Computed values

When Ni4GeSi3 (Pm) (+2.4% biaxial strain in the (010) plane) is calculated with DFT-PBE (remark: doubtful), the E_strained − E_unstrained is 3.718 meV per atom.
We ran SevenNet-l3i5 (machine-learned potential) on CsLaCl4 (R-3m) and found that its GH is 6.85 GPa, its VRH Young's modulus is 18.36 GPa, its stiffness matrix element C11 is 28.53 GPa, its stiffness matrix element C12 is 19.87 GPa, its stiffness matrix element C13 is 12.92 GPa and its stiffness matrix element C33 is 25.30 GPa.
We ran DFT (r2SCAN) on Fe1 La2 Mn1 O6 (R-3, rhombohedral) (remark: not the ground state) and found that its net magnetization is 0.10 μB per atom.
When beta-gallium(II) sulfide (-0.8% biaxial strain in the (0001) plane) is calculated with HSE06@PBE, the calculated band gap is 2.31 eV. Measurements on unstrained GaS (P63/mmc) find a band gap of 2.5 eV.
When 8H-silicon carbide (-4.5% uniaxial strain along [0001], other dimensions held) is calculated with DFT (r2SCAN), the ⟨dNN⟩ is 1.831 Å, the shortest center-to-vertex distance in the C coordination polyhedron is 1.830 Å and the longest center-to-vertex distance in the C coordination polyhedron is 1.869 Å.
When La1 Pb4 Pt4 Y1 (P4mm, tetragonal) is calculated with PET-MAD-S 1.6 (machine-learned potential), the ΔEf is -0.56 eV atom⁻¹.
When O6 Ru1 Sr2 Ti1 (P4/mmm, tetragonal) (-1.5% biaxial strain in the (001) plane) is calculated with DFT-PBE, the average volume per atom is 12.0 Å³/atom.
We ran SCAN on ordered Sn0.5Ge0.5N (Ima2, orthorhombic) (+0.5% biaxial strain in the (001) plane) and found that its calculated band gap is 0.96 eV.
We ran DFT-PBEsol on potassium triselenide (K2Se3) (Pnma, orthorhombic) (on the lattice of K2Te3) and found that its ⟨dNN⟩ is 2.818 Å and its average distance from the Se site to its first coordination shell is 2.421 Å.
We ran GFN1-xTB (tight binding) on TiMoS2Se2 (P3m1) (-1.5% uniaxial strain along [1-100], other dimensions held) (remark: doubtful: it relaxed to a cell whose proportions differ from the given one's by over 8%) and found that its E_strained − E_unstrained is 1.579 meV per atom and its uniaxial normal stress (compression negative) is -1.900 GPa.
When TiW2NbSi4 (Pmm2) (-1% uniaxial strain along [010]) is calculated with PET-OMat-S (machine-learned potential), the average volume per atom is 15.2 Å³/atom.
When ordered W0.25Mo0.75Te2 (P-6m2, hexagonal) is calculated with DFT (LDA), the average volume per atom is 24.2 Å³/atom.